TaWC2 (space group P4/mmm), biaxially strained by +0.75% in the (001) plane by PBE -> D(E) averaged from about 0.2 eV below to about 0.2 eV above EF 0.402 states/eV per atom, average Fermi velocity 8.269 10⁵ m/s
cubic lanthanum cobaltite, 2.5 GPa by r2SCAN -> D(E) averaged from about 0.2 eV below to about 0.2 eV above EF 0.816 states/eV per atom, spin polarization P close to the Fermi level -80.87 %
CoPd2Ni (space group P4/mmm), +3% biaxial strain in the (110) plane by PBE -> D(E) averaged from about 0.2 eV below to about 0.2 eV above EF 1.649 states/eV per atom, spin polarization P close to the Fermi level -80.45 %, maximum local spin moment 2.009 μB, E_strain 21.70 meV atom⁻¹, mean in-plane stress (negative in compression) 8.414 GPa
HfTiMo2C4 (space group C2/m), -2% uniaxial strain along [010] by r2SCAN -> D(E) averaged from about 0.2 eV below to about 0.2 eV above EF 0.273 states/eV per atom, E_strain 6.991 meV atom⁻¹, applied uniaxial stress (σ > 0 for tension) -10.71 GPa
ScNbMo2 (space group P2/m) by vdW-DF-cx -> D(E) averaged from about 0.2 eV below to about 0.2 eV above EF 0.998 states/eV per atom, average Fermi velocity 4.033 10⁵ m/s
Co2Pt2PdNi (space group C2/m), 1.5 GPa by LDA -> D(E) averaged from about 0.2 eV below to about 0.2 eV above EF 1.153 states/eV per atom, spin polarization P close to the Fermi level -54.61 %, maximum local spin moment 1.869 μB
PbSnO2Se (space group I4mm) by rev-vdW-DF2 -> D(E) averaged from about 0.2 eV below to about 0.2 eV above EF 0.415 states/eV per atom
Ge2Hf3C3Sn2 (space group R3m) by LDA -> D(E) averaged from about 0.2 eV below to about 0.2 eV above EF 0.300 states/eV per atom
copper (Cu) (space group I4/mmm) by WC -> D(E) averaged from about 0.2 eV below to about 0.2 eV above EF 0.309 states/eV per atom, average Fermi velocity 10.76 10⁵ m/s
β1-NiZn, uniaxially strained by +1% along [110] by WC -> D(E) averaged from about 0.2 eV below to about 0.2 eV above EF 0.299 states/eV per atom, E_strain 0.425 meV atom⁻¹, applied uniaxial stress (σ > 0 for tension) 1.161 GPa
Mg2CdZnSe4 (space group P4/mmm) by RPBE (remark: doubtful) -> D(E) averaged from about 0.2 eV below to about 0.2 eV above EF 0.098 states/eV per atom
B2 PdCu, 3 GPa by r2SCAN (remark: doubtful) -> D(E) averaged from about 0.2 eV below to about 0.2 eV above EF 0.565 states/eV per atom
RuCoSi2 (space group P4/mmm), 3 GPa by r2SCAN -> D(E) averaged from about 0.2 eV below to about 0.2 eV above EF 0.418 states/eV per atom
ZrMoN2 (space group P4/mmm) by r2SCAN -> D(E) averaged from about 0.2 eV below to about 0.2 eV above EF 0.639 states/eV per atom, average Fermi velocity 5.059 10⁵ m/s
bismuth (Bi) (space group Im-3m) by LDA -> D(E) averaged from about 0.2 eV below to about 0.2 eV above EF 0.669 states/eV per atom, average Fermi velocity 13.26 10⁵ m/s
Mg4As2Se (space group P4/mmm) by LDA -> D(E) averaged from about 0.2 eV below to about 0.2 eV above EF 0.408 states/eV per atom